[SevenNet-0 (machine-learned potential)] Al4As3Sb (space group Pmm2), Bi substituting for Sb, 1 in 4: ΔE_sub = 0.69 eV
[MACE-MPA-0 (machine-learned potential)] Co2Mo (space group I4_1/amd), point defect W_Mo, under -1.2% of biaxial strain in the (001) plane, 1 in 8: ΔE_sub = -0.06 eV
[optB88-vdW] Cd3Sc (space group P6_3/mmc), point defect Ta_Sc, 1 in 6 (remark: doubtful: it includes the strain energy of another functional's geometry): ΔE_sub = 2.54 eV
[PBEsol] ordered Ga0.5Al0.5P (space group R3m), point defect Ge_Al, 1 in 7: ΔE_sub = 1.04 eV
[RPBE] InAlPAs (space group P3m1), Zn substituting for Al (site 1 of 3), 1 in 9 (remark: doubtful: it includes the strain energy of another functional's geometry): ΔE_sub = 1.34 eV
[LDA] marcasite chromium diantimonide, point defect Se_Sb, 1 in 16 (remark: not the ground state; doubtful: it includes the strain energy of another functional's geometry): ΔE_sub = -0.77 eV
[PBE+D3(BJ)] In4TeSe2S (space group P3m1), point defect Sb_Se (site 2 of 2), 1 in 8: ΔE_sub = 1.85 eV
[MACE-MPA-0 (machine-learned potential)] InMgBa2Ge2 (space group Pmm2), point defect Mn_Mg, 1 in 4: ΔE_sub = 0.79 eV
[rev-vdW-DF2] Ga2SeS (space group R3m), Cl substituting for S (site 1 of 2), 1 in 8: ΔE_sub = 0.92 eV
[r²SCAN] Al2Ru4NbTi (space group P4/mmm), point defect Zn_Al (site 1 of 2), 1 in 8: ΔE_sub = 1.89 eV
[PBE] GaInNAs (space group R3m), point defect C_N, 1 in 7: ΔE_sub = 1.54 eV
[PET-OMat-S (machine-learned potential)] SiTiN2 (space group R-3m), point defect Mo_Ti, 1 in 7: ΔE_sub = 2.15 eV
[PBE+D3(BJ)] SnHfSSe3 (space group P3m1), point defect Te_S, 1 in 4: ΔE_sub = 0.79 eV
[r²SCAN] HfSrSb2 (space group R-3m), point defect Si_Sb, 1 in 14: ΔE_sub = 1.31 eV
[PBEsol] HFeO2 (space group Pmn2_1), point defect Zn_Fe, 1 in 8: ΔE_sub = -0.17 eV
[PBEsol] Mg4AsCl5 (space group P31m), point defect S_Cl (site 2 of 2), 1 in 15: ΔE_sub = 2.27 eV
[LDA] Al2Ga3P3As2 (space group Cm), point defect Ni_Al (next to 1 As and 3 P), 1 in 6 (remark: doubtful: it includes the strain energy of another functional's geometry): ΔE_sub = 2.35 eV
[PBEsol] Al3Ag (space group C2/m), point defect Au_Ag, 1 in 9: ΔE_sub = -0.49 eV
[MACE-MPA-0+D3(BJ) (machine-learned potential)] α-silicon nitride (space group P31c), point defect O_N (site 4 of 4), 1 in 16: ΔE_sub = -1.80 eV
[MACE-MPA-0+D3(BJ) (machine-learned potential)] ordered In0.5Ga0.5Te (space group P-6m2), point defect Hg_In, 1 in 8: ΔE_sub = 0.58 eV
[PBE] ZnCuS2 (space group P3m1), point defect Au_Cu, under +2% of biaxial strain in the (0001) plane, 1 in 9 (remark: doubtful: it includes the strain energy of another functional's geometry): ΔE_sub = 0.74 eV
[SCAN] GeSi11 (space group P1), point defect Ga_Si (site 4 of 6), 1 in 33 (remark: doubtful: it includes the strain energy of another functional's geometry): ΔE_sub = 0.80 eV
[PBEsol] Sn2CdSeTe2 (space group P3m1), Cl substituting for Se, 1 in 4: ΔE_sub = -0.24 eV
[rSCAN] wurtzite gallium arsenide, point defect Zn_Ga, 1 in 24 (remark: doubtful: it includes the strain energy of another functional's geometry): ΔE_sub = 0.69 eV
[rev-vdW-DF2] HfZr3N4 (space group Pm-3m), Ta substituting for Hf, 1 in 4 (remark: doubtful: it includes the strain energy of another functional's geometry): ΔE_sub = 1.78 eV
[PBE+D3] alpha-cristobalite silica, point defect Sb_Si, 1 in 8 (remark: doubtful: it includes the strain energy of another functional's geometry): ΔE_sub = 6.72 eV
[revTPSS] TaAlCSi (space group R3m), point defect Ge_Si, 1 in 7 (remark: doubtful: it includes the strain energy of another functional's geometry): ΔE_sub = -0.02 eV
[PBE] Al3InC3 (space group P-6m2), point defect Pb_In, 1 in 4: ΔE_sub = 0.71 eV
[PBEsol] GaAlO3 (space group R3c), Pb substituting for Al, 1 in 8: ΔE_sub = 8.09 eV
[PBEsol] InY3N4 (space group I4/mmm), point defect Pb_In, 1 in 4: ΔE_sub = 1.31 eV
[PBE] Pb2Sn4Se3Te3 (space group P2/m), Bi substituting for Sn (site 2 of 2), 1 in 8 (remark: doubtful: the cells may differ in a second way, such as a distortion that only some of them made, so their differences needn't come from the stated change): ΔE_sub = 0.59 eV
[LDA] ferroelectric sodium nitrite, point defect F_O, 1 in 16 (remark: doubtful: it includes the strain energy of another functional's geometry): ΔE_sub = 0.01 eV